YMn2Ga2C (P4/mmm), -3% uniaxial strain along [100], other dimensions held | OFR2 | electronic density of states near the Fermi level (within about 0.2 eV) 0.464 states/eV per atom | degree of spin polarisation around E_F -10.31 % | largest atomic spin magnetic moment 2.165 Bohr magnetons
Bi2Ga2CaO7 (R32) | SOGGA | mean electronic dielectric constant ε_∞ 4.059 | long-wavelength index of refraction (isotropic average) 2.015 | n_e − n_o -0.183
InNaSe2 (I-42d), with the lattice vectors of NaGaSe2 | DD-r2SCANH | computed energy band gap 3.22 eV
Ni3Cu (P4/mmm) | r2SCAN+SOC | net magnetization 0.46 μ_B/atom
Y2AuPd (Fm-3m) | GGA-PBEsol | electrical resistivity at 300 K 23.7 μΩ cm
Pd2ZrMg (Fm-3m) | HSE | computed energy band gap 0.00 eV
Ti2CuSb3 (P-4m2) | LDA | electronic density of states near the Fermi level (within about 0.4 eV) 0.750 states/eV per atom
Nb3MoC2N2 (P4/mmm) | GGA-PBEsol | ΔE_f -0.72 eV per atom
AlGaNAs (P3m1) | LDA (VWN) | electronic density of states near the Fermi level (within about 0.2 eV) 0.141 states/eV per atom
NaYRuH6 (F-43m), -2.4% biaxial strain in the (111) plane, other dimensions held | GGA-PBEsol | minimum optical phonon frequency ω_min at the Γ point (imaginary modes negative) 182.4 cm^-1 | mean electronic dielectric constant ε_∞ 5.658 | long-wavelength index of refraction (isotropic average) 2.379 | n_e − n_o -0.005
Cu4PdAs (F-43m) | GGA-PBEsol | electronic density of states near the Fermi level (within about 0.2 eV) 0.424 states/eV per atom
Ga3AlBa4O10 (Fmm2) | GGA-PBEsol | electron band mass 0.22 m_e
ZnMgY4 (P4/mmm) | SevenNet-0 (machine-learned potential) | ΔE_f -0.15 eV per atom
Zr3HfN4 (Pmmm) | GGA-PBEsol | volume per atom 11.7 Å³/atom
Pb4CdTe5 (I4/mmm) | GGA-PBEsol | ΔE_f -0.34 eV per atom
VCdBr4 (C2/m) | r2SCAN+D3(BJ) | a-axis length 14.13 angstrom | lattice parameter b 3.884 angstrom | lattice constant c 6.786 angstrom | theoretical density 4.897 g/cm3 | average nearest-neighbor distance 2.667 angstrom | conventional unit cell angle β 118.5 degrees
MgHg5Se4Te2 (P3m1), +2% biaxial strain in the (0001) plane | SG4 | volume per atom 31.1 Å³/atom
MgCu2GeS2Te2 (Fmm2) | r²SCAN (remark: doubtful) | electron band mass 0.42 m_e
Hg2CuBSe4 (I-4) | MACE-MPA-0 (machine-learned potential) | ΔE_f -0.15 eV per atom
Ga2NP (Pmm2) | r²SCAN | theoretical density 4.986 g/cm3 | average nearest-neighbor distance 2.075 angstrom | a-axis length 3.515 angstrom | lattice parameter b 10.77 angstrom | lattice constant c 4.867 angstrom | average distance from the Ga site to the atoms in its nearest-neighbour shell 2.116 angstrom
TiZrB4 (P6/mmm), superlattice, 2/2 stacking | HISS | electronic density of states near the Fermi level (within about 0.4 eV) 0.094 states/eV per atom
NbGe2 (Fddd) | MGGAC | electronic density of states near the Fermi level (within about 0.2 eV) 0.328 states/eV per atom
Al2PdIr2FeTi2 (P-4m2), +2% (001) biaxial strain, out-of-plane dimension fixed | LAK | net magnetization 0.11 μ_B/atom
AlY2N3 (P-3m1) | GGA-PBEsol | VRH shear modulus G 97.17 GPa | Hill-averaged Young's modulus 248.3 GPa | C11 320.1 GPa | C12 135.5 GPa | C13 96.46 GPa
L12 NbRu3 (Pm-3m), +2% uniaxial strain along [001], other dimensions held | r²SCAN (remark: without LO-TO splitting) | highest phonon wavenumber at q = 0 (without LO–TO splitting) 190 cm^-1
Al4InP5 (Cm) | SevenNet-l3i5 (machine-learned potential) | transverse sound velocity v_t of the polycrystalline aggregate 3.676 km/s | Debye temperature from elastic constants 436.4 K
OsO2 (P42/mnm), +5.4% shear strain between [110] and [001] | GGA-PBEsol | electron-phonon coupling constant λ 0.717 | electron mean free path at room temperature 5.673 nm
Ag2BaSiS2Te2 (C2) | WC | computed energy band gap 0.76 eV
PbRb2As2 (Ibam) | PET-OMat-S (machine-learned potential) | VRH shear modulus G 4.33 GPa | Hill-averaged Young's modulus 11.87 GPa | highest zone-center phonon frequency of the computed cell 177.0 cm^-1 | ν_VRH 0.371 | longitudinal sound speed in the polycrystalline material 2.197 km/s | transverse sound velocity v_t of the polycrystalline aggregate 0.993 km/s
LuMg3 (Fm-3m) | GGA-PBEsol | ΔE_f -0.02 eV per atom
Ti3O (R-3c) | r²SCAN | electronic density of states near the Fermi level (within about 0.2 eV) 0.505 states/eV per atom
HfSiC2 (Pmc2_1), (001) in-plane biaxial strain of -1.2% | GGA-PBEsol | strain-induced change in total energy 4.010 meV atom⁻¹ | direction-averaged in-plane stress σ_ip (positive for tension) -4.207 GPa